Calculated properties

Formula  Space group  Case  Functional  Remark  Result
Ru$_6$GaSn  P-6m2  -  PBEsol  -  atomic volume 14.2 Å³/atom
Tb$_5$NiPb$_3$  P6$_3$/mcm  -  PBE  -  heat of formation -0.53 eV per atom
HfSeO  -  freestanding sheet, biaxial in-plane strain ε = +1%  PBE  doubtful  E$_{vac}$ − E$_{VBM}$ 3.78 eV
CaSb2TiS6  R3  -  SevenNet-l3i5 (machine-learned potential)  -  bulk modulus K 27 GPa